Q: What does r²SCAN give for Y7Ga3N2 (P2/m)?
A: The average DOS within approximately ±0.4 eV of the Fermi level is 0.387 states/eV per atom.

Q: What does r2SCAN+SOC give for boron incorporated on the nitrogen sublattice (BN) in monoclinic Y4CNSe2 (P2/m) (1 in 4)?
A: The average DOS within approximately ±0.4 eV of the Fermi level is 0.176 states/eV per atom.

Q: What does SG4 give for hexagonal Zn4Ni3 (P63/m)?
A: The average DOS within approximately ±0.4 eV of the Fermi level is 0.579 states/eV per atom.

Task: estimate the DFT-LDA result for manganese incorporated on the nickel sublattice (MnNi) in tetragonal ZnNiFe2N (P4/mmm) (25% Mn).
Answer: average DOS within approximately ±0.4 eV of the Fermi level 0.804 states/eV per atom, spin polarization ratio near the Fermi energy -43.08 %, total spin magnetic moment of the cell 20.95 Bohr magnetons and highest spin moment of any atom 3.014 Bohr magnetons

Task: estimate the HISS result for monoclinic Pt2Nb2S7Br (Cm) (close pair) (remark: doubtful: the average over energy may be far from the value at the Fermi level itself, and can even change the other way).
Answer: average DOS within approximately ±0.4 eV of the Fermi level 0.231 states/eV per atom

Task: estimate the HSE result for indium incorporated on the scandium sublattice (InSc) (5-fold site) in tetragonal Sc2Te (I4/mmm) (1 in 20).
Answer: average DOS within approximately ±0.4 eV of the Fermi level 0.746 states/eV per atom

Q: What does GGA-PBEsol give for niobium incorporated on the titanium sublattice (NbTi) in cubic Cr4TaTi (F-43m) (1 in 4)?
A: The average DOS within approximately ±0.4 eV of the Fermi level is 0.852 states/eV per atom.

Task: estimate the r2SCAN+D3(BJ) result for neutral tin on the titanium site (SnTi) in monoclinic SnTi2ZrSe8 (C2/m) (36-atom cell).
Answer: average DOS within approximately ±0.4 eV of the Fermi level 0.209 states/eV per atom

Task: estimate the HSE result for Sn substituting for Ge in L12 Ni3Ge (Pm-3m) (1 in 8).
Answer: average DOS within approximately ±0.4 eV of the Fermi level 0.455 states/eV per atom

Q: What does HSE12s give for Heusler MnCo2Si (Fm-3m)?
A: The average DOS within approximately ±0.4 eV of the Fermi level is 0.538 states/eV per atom, the spin polarization ratio near the Fermi energy is -53.45 % and the highest spin moment of any atom is 3.747 Bohr magnetons.
In experiments on MnCo2Si (Fm-3m), the ordered moment is 3.57 μB (Heusler, for Mn).

Task: estimate the HSE result for Al substituting for Si (9-fold site) in Zr5Si3 (Fmmm) (1 in 12).
Answer: average DOS within approximately ±0.4 eV of the Fermi level 0.702 states/eV per atom

Q: What does optPBE-vdW give for a neutral hafnium vacancy (VHf) in tetragonal Ni2RhHf (P4/mmm) (32-atom cell)?
A: The average DOS within approximately ±0.4 eV of the Fermi level is 1.057 states/eV per atom, the spin polarization ratio near the Fermi energy is -14.86 %, the total spin magnetic moment of the cell is 4.109 Bohr magnetons and the highest spin moment of any atom is 0.287 Bohr magnetons.